First-principles data

According to r²SCAN, V2H (space group P42/mnm) has a net spin moment of 0.00 μB/atom. According to r2SCANh, Na2MnIn (space group F-43m) has a calculated band-gap energy of 0.00 eV. According to r2SCAN with spin-orbit coupling, kesterite-type Cu2ZnGeS4 (temperature: 300, doping: 20) has an inertial (conductivity) effective mass at 300 K with 10²⁰ electrons/cm³ of 0.39 m_0, a maximum n-type power factor at 300 K (τ = 10 fs) of 5.1 μW/(cm K²), a doping-optimised n-type power factor along the most favourable axis at 300 K for a 10 fs scattering time of 6.0 μW/(cm K²), a p-type conductivity mass at 300 K and a doping level of 10²⁰ cm⁻³ of 1.04 m_0, a (S²σ)_max for hole doping (CRTA, τ = 10 fs, T = 300 K) of 16.8 μW/(cm K²) and a p-type PF_max (best axis, 300 K, τ = 10 fs) of 17.1 μW/(cm K²). At the r2SCAN+rVV10 level, KAuI3 (space group P21/c) shows a heat of formation of -0.73 eV per atom.